We ran ωB97X-D3(BJ) on the first-order saddle point along the gas-phase silylation pathway from MoO2I2 + SiH4 to MoO2(SiH3)I + HI (on the singlet potential energy surface) and found that its magnitude of the imaginary frequency is 204 cm-1, its Mo-H distance (additional bond between the two reactants) is 2.14 Å, its Mo-H Mayer bond order (additional bond between the two reactants) is 0.16 and its total Hirshfeld charge on the first reactant's atoms is -0.05 e.

We ran LAK on r2SCAN geometries on an O atom (bonded to 1 In, 1 Ga and 1 Zn; 2.90 Å from the defect) at interstitial H (charge +1; as a hydroxyl; nearest metals Zn at 2.6 Å, In at 2.6 Å, In at 2.7 Å, Zn at 2.9 Å and Zn at 3.1 Å) in low-density amorphous InGaZnO4 (5.24 g/cm³) (remark: such values missed their lab check; a learned potential made the glass) and found that its quadrupole coupling C_Q of ¹⁷O is 4.69 MHz.

When the first transition state in the aqueous cleavage of the Ga-O bond of Ga(OH)F(H2O)-OGa(OH)2(H2O) (a cluster model of Ga2O3) by HCl (3 further explicit waters, etchant at 1 mol/L, its parts already together, a path on which the metal first binds the new group; at this point: Ga-Cl forms) is calculated with ωB97M-V/SMD//B3LYP-D4, the Ga-O Wiberg bond order (bond to the leaving group) is 0.49, the intrinsic atomic orbital charge on the central Ga is 1.41 e, the intrinsic atomic orbital charge on the leaving O is -0.82 e and the Ga-Cl Wiberg bond order (forming bond) is 0.17.

When one impact of a neutral 25 eV Ar atom on bare germanium (100) with p(2×2) dimer buckling (incident along the normal, on a line that passes 0.78 Å from Ge 3.0 Å below the top and 1.28 Å from Ge 4.4 Å below the top, slab at 0 K) is calculated with r2SCAN molecular dynamics (remark: one trajectory, not a mean), the greatest depth of the Ar (below the host's highest atom, negative above it) is 2.18 Å, the closest approach of the projectile to any Ge atom is 1.67 Å and the greatest recoil energy of any of the slab's Ge atoms is 6.11 eV.

We ran r²SCAN on a defect pair of an As atom occupying a Si lattice site and a C atom occupying a Si lattice site in α-quartz SiO2 (charge +1, C1 symmetry, atom: the defect's C, with 3 O as neighbours) and found that its on-site force constant (stiffest axis, with all other atoms held) is 74.9 eV/Å², its on-site force constant (middle axis, with all other atoms held) is 71.2 eV/Å² and its on-site force constant (softest axis, with all other atoms held) is 16.1 eV/Å².

When the reaction Ru(EtCp)(dmpd) → C14H19Ru* + H* (by C-H scission; Ru(EtCp)(dmpd) = (2,4-dimethylpentadienyl)(ethylcyclopentadienyl)ruthenium) at a full inhibitor layer of (dimethylamino)trimethylsilane (bound by SiMe3(NMe2) → SiC5H14N* + ½ H2; 1.9 per nm²) on clean Ru(0001) (surface cell area 1.57 nm²) is calculated with rev-vdW-DF2//r2SCAN+rVV10 (remark: not checked against measurements; the inhibitors move aside, over an unknown barrier), the transition-state energy (relative to the separated reactants) is 0.67 eV, the activation barrier (from the adsorbed state) is 1.28 eV, the shift of the transition-state energy by the inhibitor (inhibited less uninhibited surface, each at its best site) is 1.84 eV and the reaction energy (from the separated reactants to the adsorbed products) is -0.65 eV.

When an In atom (neighbours O at 2.15, 2.16, 2.17 and 2.23 Å; nearest metal Zn at 2.95 Å; 1.94 Å from the defect) with the most spin in its sphere at an O vacancy (charge +1; the missing O was bonded to 4 In; nearest metals In at 1.9 Å, In at 2.1 Å, In at 2.4 Å, In at 2.9 Å and In at 3.7 Å) in amorphous indium zinc oxide with an atomic In:Zn ratio of 5:1 is calculated with LAK on r2SCAN geometries (remark: a learned potential made the glass; it may ionize in a larger cell; this form is never the stable one in HSE06), the net s spin on the atom (in its PAW sphere) is 0.107 electrons, the net p spin on the atom (in its PAW sphere) is 0.069 electrons and the net d spin on the atom (in its PAW sphere) is 0.003 electrons.

We ran DD-PBE0 on HSE06 geometries on a defect pair of a Mg atom occupying a Si lattice site and an O atom occupying a N lattice site in beta-Si3N4 (charge 0, spin 1/2, on the N site with 3 Si at a mean 1.74 Å, about C1 symmetry, nucleus: Si with 4 N at 1.73 to 1.74 Å, 3.34 Å from the atom with the most spin) (remark: the isotropic part lacks core polarization) and found that its isotropic ²⁹Si hyperfine coupling a is 3.93 MHz and its axial ²⁹Si hyperfine coupling b (A∥ = a + 2b) is -0.49 MHz.

When the etch step *PtBr + *Br → PtBr2(g) (the Pt is an adatom, and takes Br from the terrace) on (111) surface of platinum carrying 0.9 Br per nm² on the terrace (1.07 nm² supercell) is calculated with RPBE//r2SCAN+rVV10 (remark: not checked against measurements; a higher saddle may lie on the way; its electronic state is in doubt; the open-shell product is less sure), the overall barrier (largest rise from any state to a later one, desorption included) is 1.97 eV.

When an O atom (bonded to 2 In and 2 Zn; 3.96 Å from the defect) at interstitial H (charge +1; as a hydroxyl; nearest metals Zn at 2.5 Å, In at 2.6 Å, Ga at 2.6 Å, In at 2.7 Å and In at 3.0 Å) in amorphous In-Ga-Zn oxide (In:Ga:Zn = 4:1:1) is calculated with r²SCAN (remark: not checked against measurements; a learned potential made the glass; without the cell's charged background, about 0.2 eV higher per unit of positive charge; with the core hole its sign may differ), the initial-state O 1s binding-energy shift (relative to its element's mean in the defect-free film) is -0.08 eV and the initial-state O 1s binding-energy shift (relative to the same atom without the defect) is -0.07 eV.

We ran scalar-relativistic MP2 on an isolated pair of neutral P and Zn atoms (lowest electronic state found, relative to the separate atoms) (remark: not checked against measurements) and found that its interaction energy (0.2 Å apart) is 8566.7 eV, its interaction energy (0.25 Å apart) is 5360.7 eV, its interaction energy (0.3 Å apart) is 3500.9 eV, its interaction energy (0.35 Å apart) is 2353.1 eV, its interaction energy (0.4 Å apart) is 1636.4 eV and its interaction energy (0.45 Å apart) is 1179.4 eV.

We ran B3LYP-D4/C-PCM with no outer waters on aqueous [Cu(C3H2O4)2(H2O)]³⁻ (T-shaped, singlet, ligand bound by 2 carboxyl O; ligand, in any protonation state: malonate) and found that its bond length from Cu to the ligand's carboxyl O is 1.913 Å and its bond length from Cu to water is 2.435 Å.

When the elementary step Mo(HI)(NH)I3* → Mo(NH)I3* + HI* on the Mo/N termination of β-Mo2N(001) is calculated with rev-vdW-DF2 (remark: this method puts whole depositions too far uphill; the program warned about an electronic state), the reaction energy (each species adsorbed separately) is -0.46 eV.

We ran LDA on Sc-doped m-HfO2 (P21/c), 6.25 cat% Sc, with 1.56% compensating O vacancies (polar-phase (111) in-plane lattice, ε∥ = +1%, this phase in its lowest-energy epitaxial orientation, single quasirandom Hf30Sc2O63 supercell) (remark: not checked against measurements) and found that its shortest edge of the pseudocubic cell is 4.868 Å, its middle edge of the pseudocubic cell is 5.018 Å and its longest edge of the pseudocubic cell is 5.232 Å.

When a Zn atom (bonded to 4 O; 2.58 Å from the defect) at interstitial H (charge +1; as a hydroxyl; nearest metals Ga at 2.4 Å, Zn at 2.6 Å, In at 2.6 Å, Ga at 2.7 Å and Zn at 2.9 Å) in amorphous 1:3:2 indium-gallium-zinc oxide is calculated with LAK on r2SCAN geometries (remark: such values missed their lab check; a learned potential made the glass), the quadrupole coupling C_Q of ⁶⁷Zn is -25.2 MHz.

When a Zn atom (bonded to 3 O; to 4 O without the defect; 1.56 Å from the defect) at an O vacancy (charge 0; the missing O was bonded to 2 Ga and 2 Zn; nearest metals Zn at 1.6 Å, Ga at 1.6 Å, Zn at 2.2 Å, Ga at 2.3 Å and Ga at 3.2 Å) in amorphous Ga-Zn oxide (Ga:Zn = 5:1) is calculated with LAK on r2SCAN geometries (remark: such values missed their lab check; a learned potential made the glass), the quadrupole coupling C_Q of ⁶⁷Zn is -10.6 MHz.

When wurtzite-type Al0.75Sc0.25N with yttrium substituted on 8.33% of the cation sites (film orientation (0001), -1% biaxial strain, single quasi-random Al32Sc12Y4N48 supercell, mono-domain) is calculated with PBEsol (remark: not checked against measurements), the piezoelectric constant e33 is 2.24 C/m², the piezoelectric constant e31 is -0.77 C/m², the piezoelectric constant e15 is -0.38 C/m² and the piezoelectric constant e31,f of a clamped film is -2.08 C/m².

We ran PBEsol on Ca+Ge co-substituted GaN in the zinc blende structure (cation site fractions: Ca 8.33%, Ge 8.33%) (fully relaxed, single Ga40Ca4Ge4N48 SQS) (remark: not checked against measurements) and found that its lattice constant a is 4.551 Å.

We ran LAK on r2SCAN geometries on an O atom (bonded to 1 In, 1 Ga and 2 Zn; 3.53 Å from the defect) at interstitial H (charge -1; as a hydroxyl; nearest metals Zn at 2.5 Å, Zn at 2.6 Å, In at 2.6 Å, In at 2.8 Å and Ga at 2.8 Å) in amorphous In-Ga-Zn oxide (In:Ga:Zn = 2:1:1) (remark: such values missed their lab check; a learned potential made the glass; metals trap two of the electrons, and in HSE06 such forms are almost never as stable as charge +1; includes a lasting rearrangement of the glass) and found that its quadrupole coupling C_Q of ¹⁷O is 4.11 MHz.

When the gas-phase reaction TaH5 + H2S → TaH4(SH) + H2 is calculated with transition-state theory on PBE0-D3(BJ) (remark: not checked against measurements; the reactants first form a complex; the barrier from the reactants' complex may be much higher), the log10 of the rate per molecule in s⁻¹ under 100 Pa of the co-reactant (200 °C) is 6.0, the log10 of the rate per molecule in s⁻¹ under 100 Pa of the co-reactant (300 °C) is 5.4 and the log10 of the rate per molecule in s⁻¹ under 100 Pa of the co-reactant (400 °C) is 5.1.

We ran RPBE//rev-vdW-DF2 on the reaction RhO(CH2CHCH2)* → RhO* + CH2CHCH2* on Rh(211) and found that its activation barrier from the adsorbed reactant is 0.10 eV.

When an In atom (neighbours O at 2.15, 2.18, 2.19, 2.26 and 2.43 Å; H at 1.77 Å; nearest metal Zn at 3.10 Å; 1.77 Å from the defect) at interstitial H (charge -1; as H on metal; nearest metals In at 1.8 Å, Ga at 2.4 Å, Zn at 2.6 Å, Zn at 2.7 Å and Ga at 3.3 Å) in amorphous 1:1:4 indium-gallium-zinc oxide is calculated with HSE06 ΔSCF on r2SCAN geometries (remark: not checked against measurements; a learned potential made the glass; usually not the lowest form at this charge; without the cell's charged background, about 0.2 eV higher per unit of positive charge), the core-level In 3d binding-energy shift (relative to its element's mean in the defect-free film) is -0.28 eV.

We ran DD-PBE0 on HSE06 geometries on a defect pair of an Al atom occupying a Zr lattice site and the O vacancy in ordered Hf0.5Zr0.5O2 (Pc) (polar orthorhombic phase, Hf and Zr in alternate (001) planes, charge +2, spin 1/2, on the O site with 2 Hf and 2 Zr at a mean 2.19 Å, about C1 symmetry, nucleus: Zr with 7 O at 2.04 to 2.29 Å, 3.69 Å from the atom with the most spin) and found that its quadrupole coupling eQVzz/h of ⁹¹Zr is -20.7 MHz and its net spin on the atom (in its Voronoi cell) is -0.001 electrons.

When a W atom (in Cl3W; bonded to 3 Cl, and to 3 Mo of the surface) of the adsorbed product of the step WCl4* → WCl3* + Cl* (earlier: WCl5 dissociates at its bond to Cl) on clean Mo(110) (θ = 0.89 nm⁻²) is calculated with RPBE ΔSCF on r2SCAN+rVV10 geometries (remark: not checked against measurements; the product may have lower forms; less sure for a transition metal in a compound), the core-level W 4f7/2 binding-energy shift (relative to W bonded to 6 F in gaseous WF6, after adding the adsorbate-free surface's work function) is -9.51 eV.

When the aqueous cleavage of the Si-O bond of SiF2-O in the ring SiF2O(SiH2O)2 (a cluster model of strained SiO2) by F⁻ (3 additional explicit water molecules, 1 M etchant, associative mechanism) is calculated with r2SCAN-D4/SMD//B3LYP-D4 (remark: this method missed its lab check; in ωB97M-V/SMD it lies below a neighboring minimum, so is no barrier from that side), the Gibbs energy of the first transition state relative to the separated reactants (Si-F forms, 25 °C) is 6.9 kJ/mol.

We ran ωB97M-V/SMD//B3LYP-D4 on Si(OSiH3)F2–OSiH3 + H2O (aqueous Si–O cleavage, SiO2 cluster model) (microsolvated by 3 additional waters, in pure water, associative channel) (remark: this method missed its lab check) and found that its Gibbs energy of the fourth transition state relative to the separated reactants (Si-O breaks, 25 °C) is 43.2 kJ/mol and its Gibbs energy of the product complex relative to the separated reactants (25 °C) is 27.4 kJ/mol.

We ran HSE06 on a Ca atom occupying a Si lattice site in 4H-SiC (P63mc) (at the 2a Wyckoff position with 4 C nearest neighbours, average distance 1.88 Å) (remark: this charge state isn't settled) and found that its distance from the Ca atom to its nearest neighbour, C (charge +2) is 2.26 Å and its displacement of the Ca atom from the lattice site (charge +2) is 0.11 Å.

We ran scalar-relativistic r2SCAN on a free pair of neutral potassium and mercury atoms (in the lowest electronic state located) and found that its highest occupied orbital energy (0.7 Å apart) is -2.74 eV, its highest occupied orbital energy (0.8 Å apart) is -2.61 eV, its highest occupied orbital energy (0.9 Å apart) is -2.66 eV, its highest occupied orbital energy (1 Å apart) is -2.76 eV, its highest occupied orbital energy (1.1 Å apart) is -2.80 eV and its highest occupied orbital energy (1.2 Å apart) is -2.79 eV.

When the reaction SiClI3* → SiClI2* + I* on Si-terminated NbSi2(10-12) is calculated with r2SCAN+rVV10//rev-vdW-DF2 (remark: the same calculation in rev-vdW-DF2 missed its lab check; the surface itself rearranges), the activation barrier from the adsorbed reactant is 0.03 eV and the energy of the transition state relative to the gas-phase reactant is -0.78 eV.

When an antiparallel bilayer of WS2 in AbA BaB stacking (sites lettered from the bottom, anions in capitals) is calculated with rev-vdW-DF2 (remark: not checked against measurements), the valence band maximum relative to the vacuum above is -5.568 eV and the conduction band minimum relative to the vacuum above is -4.166 eV.

When CHCCHCO* dissociation to CCCHCO* + H* at the (0001) surface of cobalt is calculated with rev-vdW-DF2, the C-H distance in the transition state (breaking bond) is 1.68 Å, the magnitude of the transition state's imaginary frequency (rigid slab) is 843 cm-1, the net Bader charge on the adsorbate in the transition state is -1.29 e and the zero-point correction to the forward barrier is -0.15 eV.

When pseudomorphic Ir on clean ZrN(100) is calculated with r2SCAN+rVV10 (remark: this method missed its lab check on wetting), the energy per atom to add monolayer 1 from the unstrained bulk metal (negative if it wets) is 1.58 eV, the change in surface energy from the first monolayer, against the bulk metal is 2.41 J/m² and the binding energy per atom of the first monolayer against free atoms (positive if bound) is 6.00 eV.